| Compound | Symmetry | System | experiment | Method | Remark | Formation energy from the elements [eV per atom] |
|---|---|---|---|---|---|---|
| WAs | I41md | - | - | DFT (LDA) | - | 0.08 |
| IrRuPd2Ge2 | P-6m2 | - | - | DFT-PBEsol | - | -0.22 |
| BAlAs2 | P3m1 | - | - | DFT-PBE | - | 0.00 |
| NbRuO4 | Cmmm | - | - | DFT-PBEsol | - | -1.87 |
| Al3YLa2O9 | P-3m1 | - | - | MACE-MPA-0 (machine-learned potential) | - | -3.42 |
| TiZrSr2O6 | Pmm2 | - | - | DFT-r2SCAN | - | -3.53 |
| ZnSiN2 | R3m | - | - | DFT-r2SCAN | - | -0.64 |
| MnKAs | P4/nmm | - | - | DFT-PBEsol | - | -0.34 |
| AuLi3O3 | P42/mnm | - | - | SevenNet-0 (machine-learned potential) | - | -1.39 |
| CuCoTi2 | P4/mmm | - | - | SevenNet-0 (machine-learned potential) | - | -0.29 |
| AlBNAs | P3m1 | - | - | DFT (LDA) | doubtful: it includes the strain energy of another functional's geometry | -0.09 |
| ScB3N4 | Pmm2 | - | - | rev-vdW-DF2 | - | -0.54 |
| W2GeSi3 | P2/m | - | - | PET-OMat-S (machine-learned potential) | - | -0.21 |
| Ba3GeTe4 | Pm-3m | - | - | DFT-PBEsol | - | -1.17 |
| NiAs (nickel monoarsenide) | P63/mmc | initial structure: wurtzite | formation enthalpy -72 kJ/mol, or -0.373 eV/atom (hexagonal, 298 K) | DFT-PBEsol | - | -0.02 |
| Hf3Si3N8 | Pm | - | - | DFT-PBE | doubtful: it includes the strain energy of another functional's geometry | -1.15 |
| Al3As2Sb | I-4m2 | - | - | PET-MAD-S 1.6 (machine-learned potential) | - | -0.47 |
| CdSnSSe | R3m | - | - | DFT-PBEsol | - | -0.35 |
| ZnGeN2 (zinc germanium dinitride) | P21/c | - | - | DFT-PBE | - | -0.08 |
| Ta3SiGe4 | P-43m | - | - | DFT-PBE | doubtful: it includes the strain energy of another functional's geometry | 0.88 |
| VBi2O5 | Cmc21 | - | - | PBE+U | - | -1.96 |
| Fe12Ti2P7 | P-6 | - | - | DFT-PBE | - | -0.69 |
| Pb2MgSr2O7 | P-421m | - | - | DFT-PBEsol | - | -1.83 |
| Sn4Ni3Co | P2/m | - | - | MACE-MPA-0 (machine-learned potential) | - | -0.18 |
| MoTi2HfN4 | P3m1 | - | - | PET-MAD-S 1.6 (machine-learned potential) | - | -1.51 |
| W2Nb | Fmmm | - | - | MACE-MPA-0 (machine-learned potential) | - | -0.06 |
| Ba2CaSnH8 | P4mm | - | - | PET-OMat-S (machine-learned potential) | doubtful: it includes the strain energy of another functional's geometry | -0.29 |
| Ca2TiRuO6 | P4/mmm | - | - | DFT-PBE | - | -2.43 |
| Sr2TiSnO6 | P4/mmm | - | - | MACE-MPA-0 (machine-learned potential) | - | -2.81 |
| ZrHfSr2O6 | P4/mbm | - | - | MACE-MPA-0 (machine-learned potential) | - | -3.47 |
| LaB3C3 | R3m | - | - | PET-OMat-S (machine-learned potential) | doubtful: it relaxed to a cell whose proportions differ from the given one's by over 8% | -0.12 |
| wurtzite ZnS | P63mc | started as wurtzite | ZnS (β, F-43m): formation enthalpy -203 kJ/mol | DFT (LDA) | doubtful: it includes the strain energy of another functional's geometry | -0.90 |